| formula | space group | system | theory | remark | substitutional energy [eV] |
|---|---|---|---|---|---|
| SrMg4Ge3 | P4/mmm | K substituting for Sr, 1 in 4 | HSE06 | doubtful: it includes the strain energy of another functional's geometry | 1.31 |
| ZrTi2H4 | Fd-3m | Hf substituting for Ti, 1 in 16 | vdW-DF3-opt1 | doubtful: it includes the strain energy of another functional's geometry | 0.38 |
| Ca6S5 | C2/m | Sb substituting for S (site 3 of 3), 1 in 15 | r²SCAN | - | 2.97 |
| CuIn4AlSe8 | P-42m | S substituting for Se (next to 1 Cu and 2 In), 1 in 16 | HSE06 | doubtful: it includes the strain energy of another functional's geometry | -0.02 |
| GeC | P3m1 | B substituting for C (site 4 of 5), 1 in 15 | LDA | doubtful: it includes the strain energy of another functional's geometry | 0.73 |
| Pt7Cu2 | #162 | gold-on-copper substitution (AuCu), 1 of 6 replaced | PET-OMat-S (machine-learned potential) | - | 0.61 |
| CoAlGe | #129 | tin-on-germanium substitution (SnGe), 1 of 8 replaced | LDA | doubtful: it includes the strain energy of another functional's geometry | 0.67 |
| Y5Te | #123 | bromine-on-tellurium substitution (BrTe), 1 of 4 replaced | HSE06 | doubtful: it includes the strain energy of another functional's geometry | 1.00 |
| aluminum monoselenide | #186 | bromine-on-selenium substitution (BrSe) (site 4 of 4), 1 of 24 replaced | rVV10 | - | 0.94 |
| Mg7In | Fm-3m | Pb substituting for In, 1 in 8 | PET-OMat-S (machine-learned potential) | - | 0.12 |
| Nb3Si2 | #127 | gallium-on-niobium substitution (GaNb) (4-fold site), 1 of 18 replaced | PBEsol | - | 0.97 |
| tungsten | #229 | substitutional aluminum (AlW), 1 of 32 replaced | HSE06 | - | 0.03 |
| Fe7GaN2 | #225 | sulfur-on-nitrogen substitution (SN), 1 of 8 replaced | MACE-MPA-0 (machine-learned potential) | - | 1.56 |
| SrMnSb2 | #129 | tin-on-antimony substitution (SnSb) (8-fold site), 1 of 16 replaced | r²SCAN | not the ground state; doubtful | 0.55 |
| Mg2AuGa2 | #12 | lithium-on-gold substitution (LiAu), 1 of 6 replaced | PBEsol | - | 0.87 |
| BaAg2Sb2 | #67 | lanthanum-on-barium substitution (LaBa), 1 of 6 replaced | WC | doubtful: it includes the strain energy of another functional's geometry | 0.43 |
| Pt2CuAl | #123 | gallium-on-copper substitution (GaCu), 1 of 8 replaced | PET-OMat-S (machine-learned potential) | - | -0.52 |
| NaBTiO4 | #82 | indium-on-boron substitution (InB), 1 of 5 replaced | r2SCAN+D3(BJ) | doubtful: it includes the strain energy of another functional's geometry | 3.19 |
| Ba2LaRuO6 | #148 | chlorine-on-oxygen substitution (ClO), 1 of 18 replaced | r²SCAN | not the ground state | 1.41 |
| Ti5Si | Cmmm | Mn substituting for Ti (site 1 of 3), 1 in 30 | HSE06 | - | 2.31 |
| Gd3InO6 | #36 | tin-on-indium substitution (SnIn), 1 of 4 replaced | r²SCAN | - | 1.17 |
| SrMg2In9 | #123 | gold-on-magnesium substitution (AuMg), 1 of 8 replaced | HSE06 | - | 0.12 |
| Ca2IrPd3Sn4 | #115 | indium-on-tin substitution (InSn) (site 1 of 3), 1 of 16 replaced | PET-OMat-S (machine-learned potential) | - | 0.06 |
| L12 Pt3Al | - | rhodium-on-aluminum substitution (RhAl), 1 of 8 replaced | PBEsol | - | 3.52 |
| MgMoN2 | #194 | tellurium-on-molybdenum substitution (TeMo), 1 of 8 replaced | BEEF-vdW | doubtful: it includes the strain energy of another functional's geometry | 7.68 |
| chalcopyrite AgInSe2 | I-42d | Si substituting for In, 1 in 10 | LAK | doubtful: it includes the strain energy of another functional's geometry | 2.16 |
| Sn2Ge9Si5 | #8 | bismuth-on-germanium substitution (BiGe) (site 2 of 9), 1 of 27 replaced | rSCAN | doubtful: it includes the strain energy of another functional's geometry | 1.67 |
| A15 Cr3Ge | - | copper-on-germanium substitution (CuGe), 1 of 8 replaced | LDA | doubtful: it includes the strain energy of another functional's geometry | 1.36 |
| D019 Fe3Ga | - | magnesium-on-iron substitution (MgFe), 1 of 18 replaced | r²SCAN | - | 0.71 |
| ScTe2 | #12 | indium-on-scandium substitution (InSc), 1 of 10 replaced | PBEsol | - | 3.17 |
| Al6As5Sb | #115 | beryllium-on-aluminum substitution (BeAl) (site 3 of 3), 1 of 12 replaced | r²SCAN | doubtful | 0.97 |
| manganese monoboride | #63 | chromium-on-manganese substitution (CrMn), 1 of 12 replaced | SevenNet-l3i5 (machine-learned potential) | - | -0.12 |